First-principles data

LaY$_2$Fe$_2$Ni$_7$ in C2, no. 5 was studied in BEEF-vdW, where its net magnetic moment μ equals 0.50 μB/atom.